Computed values

Calculations on alpha-rubidium tetrafluoroaluminate (P4/mbm) with HSE06 yield a computed Eg (direct) of 9.195 eV.
With r²SCAN, we obtain for magnesium tin zinc oxide (Mg2SnZn9O12) (P31m) a computed bandgap energy of 0.68 eV.
With PBE, we obtain for a (100) film of strontium tin phosphide (SrSnP) (thickness ≈ 9 Å, indices referred to the ordered cell, Al substituted for the outermost Sn) (remark: doubtful) a mean density of states in a window of roughly ±0.2 eV centred on EF of 0.259 states/eV per atom.
Calculations on a neutral Sb vacancy defect (Vac_Sb) (next to 4 Ga) in AlGa3As2Sb2 (R3m) (32-site supercell, all Δμ = 0 relative to the elemental phases) with PW91 (remark: doubtful: it includes the strain energy of another functional's geometry) yield a formation enthalpy of 2.37 eV.
Calculations on the (100) surface of MgZn4S5 (Imm2) (5.7 Å film) with r²SCAN yield an ionization potential of 6.27 eV.
With PBE, we obtain for a (100)-oriented surface of indium gallium telluride (In2GaTe3) (Immm) (d_slab = 6.5 Å) a mean nearest-neighbour (NN) spacing of 3.018 Å, a slab thickness between the outermost nuclei of 4.329 Å and a shortest nearest-neighbor distance of 2.914 Å.
With BLYP, we obtain for a neutral Ge vacancy (next to 3 Si and 1 Sn) in SnGe5Si2 (P3m1) (32-atom cell) a mean density of states in a window of roughly ±0.4 eV centred on EF of 0.238 states/eV per atom.
With PBEsol, we obtain for a neutral Al vacancy in Sc2AlN3 (P-3m1) (24-atom cell, from the pure elements) a formation enthalpy of 8.17 eV.
Calculations on a (10-10)-oriented surface of tantalum molybdenum nitride (TaMo3N4) (P-3m1) (d_slab = 12.3 Å) with PET-OMAD-S (machine-learned potential) yield a surface energy of 1.92 J m⁻².
Calculations on Cd5PbSe2S3Te (Cm) with HSE06@PBE yield a computed bandgap energy of 1.34 eV.
With SevenNet-0+D3(BJ) (machine-learned potential), we obtain for BiSbGa2Te6 (Pm) a bulk modulus B0 of 27 GPa.
Calculations on NiCuAl2 (P4/mmm) with PBE yield a formation energy from the elements of -0.44 eV/atom.
Calculations on a sheet of SnGePI (Pmn21) (2-layer) with LDA (remark: doubtful: the k-points may have missed a band edge, or a crossing of bands) yield an ionization potential of 5.45 eV.
Calculations on calcium lanthanum copper germanide (CaLaCu4Ge4) (C2/m) with PET-OMAD-S (machine-learned potential) (remark: without LO-TO splitting) yield an ω_max(Γ) of 235 cm^-1.
Calculations on AlGa3P4 (P-43m) with r²SCAN yield a ρ of 3.674 g cm⁻³, a mean nearest-neighbour (NN) spacing of 2.363 Å, a unit cell dimension a of 5.460 Å, a mean separation ⟨d⟩ between aluminum and its 4 closest neighbors of 2.363 Å and a mean separation ⟨d⟩ between gallium and its 4 closest neighbors of 2.365 Å.
With PET-OMAD-S (machine-learned potential), we obtain for In substituting for Si (site 1 of 8) in Si8C7Ge (Pm) (1 in 16) a substitution energy E_sub of 1.98 eV.
With SevenNet-l3i5 (machine-learned potential), we obtain for the (010) surface of NbW (Cmme) (9.1 Å film) a surface energy of 2.70 J m⁻².
Calculations on a neutral Sb vacancy defect (Vac_Sb) in CuAl2-type chromium diantimonide (supercell of 24 atoms, under chromium-rich conditions) with PET-OMat-S (machine-learned potential) yield a formation enthalpy of 1.38 eV.
Calculations on magnesium platinum titanium oxide (MgPtTiO4) (Imma) with PBEsol yield a formation energy from the elements of -2.06 eV/atom.
With PBE+D3, we obtain for SnGeO4 (110) (I41md) (d_slab = 9.4 Å) (remark: doubtful: it includes the strain energy of another functional's geometry) a surface energy of 1.05 J m⁻².
With PBE, we obtain for a neutral Nb interstitial in NbSiC2 (P63mc) (32-atom cell) a mean density of states in a window of roughly ±0.4 eV centred on EF of 0.305 states/eV per atom.
Calculations on a (100)-oriented surface of vanadium dioxide(R) (d_slab = 11.3 Å) with PBEsol yield a mean nearest-neighbour (NN) spacing of 1.839 Å, a slab thickness between the outermost nuclei of 11.01 Å and a shortest nearest-neighbor distance of 1.738 Å.
Calculations on Ti2CoNiSi2 (P21/m) with PBE yield a mean density of states in a window of roughly ±0.4 eV centred on EF of 0.725 states/eV per atom.
Calculations on a sheet of chromium silicon telluride (CrSiTe3) with PBE yield a largest atomic spin magnetic moment of 3.061 μB.
Calculations on a neutral vanadium vacancy defect (Va_V) in zirconium vanadium phosphide (ZrVP) (Pnma) (24-site supercell) with PBE yield a mean density of states in a window of roughly ±0.4 eV centred on EF of 0.538 states/eV per atom.
With r²SCAN, we obtain for V2Nb2CN3 (010) (Cm) (d_slab = 6.1 Å) (remark: doubtful: it includes the strain energy of another functional's geometry) a surface energy of 2.47 J m⁻².
With PBEsol, we obtain for Y at the Zr position (Y_Zr) (4-fold site) in hafnium zirconium titanium oxide (HfZr2TiO8) (I-4) (1/8 substitution) (remark: doubtful) a net spin magnetization integrated over the cell of 0.160 μB and a largest atomic spin magnetic moment of 0.007 μB.
With PBE+D3(BJ), we obtain for a sheet of β-gallium(II) sulfide (1-layer-thick film) a mean nearest-neighbour (NN) spacing of 2.346 Å, an out-of-plane distance between the outermost atoms of 4.656 Å and a unit cell dimension a of 3.589 Å.
With r²SCAN, we obtain for a neutral N vacancy in rock-salt TiN (Fm-3m) (32-atom cell) a mean density of states in a window of roughly ±0.4 eV centred on EF of 0.421 states/eV per atom.
With revPBE+D3(BJ), we obtain for rock-salt lithium bromide (001) (Fm-3m) (d_slab = 13.5 Å) an ionization potential of 6.77 eV.
With HSE06, we obtain for RuCePO (P4/nmm) a largest atomic spin magnetic moment of 0.849 μB.
Calculations on Mg at the In position (Mg_In) (site 2 of 3) in AlInPAs (Pm) (1/6 substitution) with PBEsol yield a computed widest DOS gap near the Fermi level EF of 0.985 eV and a computed energy of the lowest unoccupied state relative to the highest occupied state of 0.000 eV.